Simulation summary

Substitutional Mo (MoSi) in diamond cubic silicon (charge -1, spin 1/2, about D2d symmetry, nucleus: Mo with 4 Si at 2.41 Å, part of the defect and with the most spin) was studied in DD-PBE0 on HSE06 geometries, where its net spin on the atom (in its Voronoi cell) equals 0.938 electrons.